Simulation summary

formula	case	method	remark	result
free-standing (201) slab of antipolar orthorhombic (Pbca) Hf$_{0.5}$Zr$_{0.5}$O$_{2}$ with 7 cation layers	hkl relative to a 10.0 Å × 5.2 Å × 5.1 Å cell, alternating Hf and Zr cation planes, unpassivated	r2SCAN+rVV10	not checked against measurements	mean bond length in cation layer 7 (counted from the face with the higher vacuum level) 2.052 Å
a free-standing (101) film of 8 cation layers cut from polar orthorhombic (Pca21) HfO2	polar axis c, 1×2 cell, with 3 × (OH⁻ added on the positive face and H⁺ added on the negative face) per 73 Å² cell	r2SCAN+rVV10	not checked against measurements	mean bond length in cation layer 7 (counted from the polarization's positive face) 2.123 Å; mean bond length in cation layer 8 (counted from the polarization's positive face) 2.046 Å
unsupported (101) nanosheet comprising 8 cationic layers of orthorhombic Pca21-ZrO$_{2}$	polar axis along c, 2 H$_{2}$O adsorbed on each surface and 1 H⁺ transferred from the positive to the negative surface per 37 Å² cell	r2SCAN+rVV10	not checked against measurements	mean bond length in cation layer 7 (counted from the polarization's positive face) 2.151 Å; mean bond length in cation layer 8 (counted from the polarization's positive face) 2.131 Å
free-standing wurtzite (P6_3mc) GaN(11$\bar{2}$0) slab with 10 cation layers	with 3 adsorbed HF per face in a 29 Å² surface unit cell	r2SCAN+rVV10	not checked against measurements; some molecules are loosely bound and turn easily; sensitive to the arrangement of H	mean bond length in cation layer 7 (counted from the face with the higher vacuum level) 1.946 Å; mean bond length in cation layer 8 (counted from the face with the higher vacuum level) 1.953 Å; mean bond length in cation layer 9 (counted from the face with the higher vacuum level) 1.925 Å; mean bond length in cation layer 10 (counted from the face with the higher vacuum level) 1.916 Å